r²SCAN+U run on ScGa8V7O24 (P-3m1) finished: cell volume per atom = 10.4 Å³ per atom